First-principles data

1. Sn2LiNaF6 [R3, #146]: r²SCAN (remark: doubtful; without LO-TO splitting) highest zone-center phonon frequency 463 cm⁻¹
2. GaZnMg2Ba [I4mm, #107]: PET-MAD-S 1.6 (machine-learned potential) (remark: without LO-TO splitting) highest zone-center phonon frequency 217 cm⁻¹
3. YLa2O3 [P-3m1, #164], (0001)-plane biaxial strain: -1.2%: r²SCAN (remark: without LO-TO splitting) highest zone-center phonon frequency 393 cm⁻¹
4. Hg2STe [Pmn2_1, #31], at 1.5 GPa: r²SCAN (remark: without LO-TO splitting) highest zone-center phonon frequency 257 cm⁻¹